Simulation summary

Compound & Symmetry & System & Functional & Result & expt. \\
\hline
MgZnPb$_2$Bi$_4$ & P4/mmm, No. 123 & 2 + 2 superlattice & r2SCAN & calculated band gap 0.00 eV & - \\
fluorite-type CuAl$_2$ & - & - & LDA & formation energy from the elements -0.16 eV/atom & CuAl2 (θ, I4/mcm): formation enthalpy -0.139 eV/atom \\
Zr$_2$TaBi & P4/mmm, No. 123 & - & PET-MAD-S 1.6 (machine-learned potential) & single-crystal elastic constant C44 48.02 GPa; frequency of the highest optical mode at Γ in the computed cell 196.8 1/cm; isotropic Poisson ratio (VRH) 0.305; longitudinal acoustic velocity (polycrystalline average) 3.939 km s⁻¹; transverse sound velocity v$_t$ of the polycrystalline aggregate 2.086 km s⁻¹; elastic Debye temperature θ$_D$ 247.3 K & - \\
HfVRuNi & P4mm, No. 99 & - & PBEsol+DMFT & largest persistent d-electron local moment in the paramagnet 0.367 μ_B; largest instantaneous d-shell magnetic moment 1.902 μ_B; quasiparticle mass enhancement 1.319 & - \\